At the r2SCAN+rVV10 level, an F atom (in C4F5; bonded to C; one of 4 alike) of reacted hexafluorobutadiene (split into C4F5 (on Hf and O) and F (on Hf)) on monoclinic HfO2 with a fluorinated (001) face carrying bridging fluorine at an areal density of 7.6 nm⁻² (0.95 nm⁻² coverage) (remark: one of several forms of this termination; the surface is metastable, as it has a lower form; other products may be lower) shows a r(F-C) of 1.31 Å and a height above the topmost non-hydrogen atom of the adsorbate-free surface of 3.5 Å. According to DD-r2SCAN, the point defect F_As in zinc blende gallium arsenide in F-43m (μ_tot(q = +1) = 1 μB, μ_tot(q = 0) = 0 μB) (remark: one charge is never the lowest (negative U); it has rearranged away from the named sites; one vibration describes it poorly; from an extrapolated curve; such barriers missed their lab check, and real ones can be far lower) has an E_b (Marcus), electron capture, q = +1 of 0.02 eV and a Marcus barrier height for hole trapping at the defect with charge 0 of 0.06 eV. At the RPBE ΔSCF on r2SCAN+rVV10 geometries level, an O atom (bonded to C and Ir; one of 3 alike) of intact adsorbed Ir(acac)3 on bare Ir(111) (coverage 0.63 per nm²) (remark: its lab check passed, but had no case like this; a charge-transfer final state, so the main line may lie higher) shows an E_B(O 1s) (E_F = 0, calibrated to one experimental line) of 531.88 eV. At the r2SCAN meta-GGA level, an isolated [111] wire in vacuum, 0.96 nm in diameter, of cubic IrAl in Pm-3m (longitudinal transport at 300 K, one 28-atom Al14Ir14 unit per period) (remark: not checked against measurements; magnetic here, unlike the bulk, perhaps spuriously; functionals differ widely on its moments; another spin state competes) shows a majority-spin fraction of the ballistic conductance of 26 %. According to r2SCAN meta-GGA, vacancy-mediated Hf diffusion in hexagonal titanium diboride in P6/mmm (substitutional on the Ti site, paired with V_Ti) has a Bader charge on Hf at the saddle point of 1.70 e, a local magnetic moment on Hf in the transition state of 0 μB, a relaxation volume at the saddle point of 7.7 Å³, a minimum Hf-B distance at the transition state of 2.17 Å and a minimum Hf-Ti distance at the transition state of 2.71 Å. At the PBE0-D3(BJ)//ωB97X-D3(BJ) level, the gas-phase dissociative ionization e⁻ + AsH(NEt2)2 → AsH(NEt2) + NEt2⁺ (rearranged) + 2 e⁻ (remark: not checked against measurements) shows a reaction threshold energy from thermochemistry at 0 K of 7.26 eV. According to ωB97X-D3(BJ), the reactant complex of the gas-phase protolysis Ti(N(CH3)2)3Cp + HCOOH → Ti(N(CH3)2)3(HCOO) + CpH (spin multiplicity 1) has a Ti–C distance (bond broken in the reaction) of 2.36 Å, a MBO(Ti–C) for the bond broken during the reaction of 1.95, a H–O distance (bond broken in the reaction) of 1.06 Å, a MBO(H–O) for the bond broken during the reaction of 0.78, a r_Ti–O (bond formed during the reaction) of 3.75 Å and a MBO of the Ti–O bond that forms in the reaction of 0.03. At the r2SCAN+rVV10 level, NO-for-S substitution in a free-standing octahedral (1T) HfS2 monolayer (remark: such values missed their lab check) shows an E(0/-) - E_VBM of 0.32 eV, an E_CBM - E(0/-) of 1.31 eV and a vacuum-referenced (0/-1) charge transition level of -6.39 eV. At the HSE06 ΔSCF on r2SCAN+rVV10 geometries level, a Cl atom (in Cl3W; bonded to W) of reacted WCl5 (split into Cl3W (on Si) and 2 × Cl (on Si)) on bare Si(100), with buckled dimers (p(2×2)) (coverage 0.85 per nm²) (remark: its lab check passed, but had no case like this; other products may be lower; less sure, as electrons probably drifted into a level that the hole pulls down) shows an E_B(Cl 2p3/2) (adsorbate-free surface E_vac = 0, calibrated to one experimental line) of 203.91 eV. At the DD-r2SCAN level, B on Si's site next to interstitial Cu in alpha-quartz SiO2 in P3221 (net spin 0 μB at charge 0 and 1 μB at charge -1) (remark: one charge is never the lowest (negative U)) shows a configuration coordinate displacement ΔQ for the 0/-1 transition of 5.15 amu^½ Å and a largest shift in atomic position between the relaxed 0 and -1 charge states of 0.53 Å. At the DFT (PBEsol) level, Cl substituting for Cu at the coincidence interface of Al-terminated θ-CuAl2(001) with Ta-terminated WC-type TaN(0001) (one solute atom per 1.08 nm², matched at 3:15 surface cells, rotated by 15°, TaN strained by 0.1% and -3.7%) (remark: the same calculation in r2SCAN missed its lab check; an idealized interface, with no sites tried inside the TaN; a lower, rearranged form isn't counted; may depend strongly on the coverage; the conductor would break within itself first; the fracture surfaces are metastable) shows a Rice-Wang strengthening energy per solute atom (positive = strengthening, negative = embrittling), solute remaining on the CuAl2 surface of -1.92 eV. According to LAK with a full core hole on r2SCAN geometries, an O atom (neighbours Zn at 1.88 Å (which has 3 O), Zn at 2.00 Å (4 O), Zn at 2.03 Å (4 O), Zn at 2.06 Å (5 O)) in low-density non-crystalline InGaZnO4 (mass density 5.24 g/cm³) (quenched structure 5, no defects, broadening of 1 eV, energy axis shifted so the ZnO peak matches experiment) (remark: not checked against measurements; a learned potential made the glass) has a peak absorption cross section at the oxygen K edge (1st peak out of 4) of 0.86 Mb, a cross section at the 2nd of 4 maxima in the O K-edge NEXAFS of 0.74 Mb, an O K-edge NEXAFS cross section at the 3rd of 4 maxima of 0.78 Mb and a σ_abs at the 4th of 4 O K-edge maxima of 0.45 Mb. At the rev-vdW-DF2//r2SCAN+rVV10 level, SiMe3(NMe2) adsorbed on fluorinated anatase TiO2(001), with 4.7 terminal F per nm² (undissociated, 0.78 molecules/nm²) (remark: not checked against measurements; the real surface's reconstruction is left out) shows an E_ad (negative values indicate attraction to the surface) of -1.01 eV. At the DFT (PBEsol) level, polar orthorhombic (Pca21) HfO2 with Ba on 6.25% of the cation sites and compensating vacancies on 3.12% of the O sites ((111) film at -2% biaxial strain, one quasi-random Hf30Ba2O62 cell) (remark: not checked against measurements) shows an average low-frequency dielectric constant at constant strain of 23.1, an out-of-plane static dielectric constant at fixed strain of 27.2, a mean high-frequency relative permittivity of 5.10, a clamped static relative permittivity along a (long axis) of 21.0, a static dielectric constant along b at fixed strain of 22.1 and a low-frequency dielectric constant along [001], the polar axis, at constant strain of 26.1. At the HSE06 on r2SCAN geometries level, AlP (F-43m) with Cd on 3.12% of the Al sites (7.6×10²⁰ cm⁻³) (periodic array of neutral dopants, at the undoped r2SCAN lattice, no spin-orbit coupling) (remark: not checked against measurements) shows a depth of the Fermi level below the VBM of 0.109 eV and a Fermi level position below the conduction band minimum of 2.268 eV. According to harmonic transition-state theory on rev-vdW-DF2, the reaction H2* + I* → HI* + H* on Al-terminated Al3Ta(110) precovered with 6.5 I per nm² (cell cross-section 1.4 nm^2) (remark: this method missed its lab check on clean surfaces' barriers; the layer rearranges into a higher form than its reference, and a lower one may exist; an adsorbed state may be short-lived; the layer has a lower arrangement that the search missed; only an estimate, as no saddle converged) has a base-10 logarithm of the per-site forward rate constant in s⁻¹ at 200 °C and unit coverages of -1.5, a base-10 logarithm of the per-site forward rate constant in s⁻¹ at 300 °C and unit coverages of 0.5 and a base-10 logarithm of the per-site forward rate constant in s⁻¹ at 400 °C and unit coverages of 1.8.